First-principles data

| formula | space group | system | functional | remark | migration barrier (along [001]) [eV] | upper bound on the migration barrier (in all three dimensions) [eV] | solution energy at the highest saddle (against bulk Sn) [eV] |
|---|---|---|---|---|---|---|---|
| Ta4N5 | I4/m | Sn_i migration | optB86b-vdW on r2SCAN geometries | not checked against measurements | 4.77 | 5.33 | 10.11 |